Simulation summary

When CaPbCdO₂ICl (space group Cm, no. 8) is calculated with r2SCAN+rVV10, the mean electron mass is 0.80 electron masses.
We ran r2SCAN meta-GGA on CdMn2SnO6 (space group R3) and found that its mean electron mass is 1.07 electron masses.
We ran r2SCAN+D4 on KNa₃C₄N₄ (space group Pm, no. 6) and found that its mean electron mass is 1.79 electron masses.
We ran r2SCAN meta-GGA on SrAlInSnO₆ (space group R3, no. 146) and found that its mean electron mass is 0.37 electron masses.
We ran DFT (PBEsol) on SrCaCdAsSb (space group Cmc21) and found that its mean electron mass is 0.11 electron masses.
We ran r2SCAN meta-GGA on Ag₂CdZrO₄ (space group I4̄, no. 82) and found that its mean electron mass is 0.47 electron masses.
We ran DFT (PBEsol) on LiNbIrGa (space group F4̄3m, no. 216) and found that its mean electron mass is 0.28 electron masses.
When RbNa₂CuO₂ (space group I4/mmm, no. 139) is calculated with DFT (PBEsol), the mean electron mass is 0.71 electron masses.
When MgGa₂Se₂Te₂ (space group C2, no. 5) is calculated with r2SCAN meta-GGA (remark: doubtful), the mean electron mass is 0.22 electron masses.
When NaCu₃O₂ (space group P3̄m1, no. 164) is calculated with r2SCAN meta-GGA, the mean electron mass is 0.79 electron masses.
We ran MGGAC on SnC2N2Se2 (space group P-1) and found that its mean electron mass is 1.17 electron masses.
When Al₇P₄Sb₃ (space group R3, no. 146) is calculated with r2SCAN+SOC, the mean electron mass is 0.32 electron masses.